Computed values

## TiMo2RuN4 (P-3m1)
r2SCAN+rVV10 results
density of states within about 0.4 eV of the Fermi energy: 0.600 states/eV per atom

## La2Cu3AuAs4 (P-4m2, no. 115), point defect Va(As)^× (site 1 of 3), calculated in a cell of 40 atoms
DFT-PBEsol results
density of states within about 0.4 eV of the Fermi energy: 0.252 states/eV per atom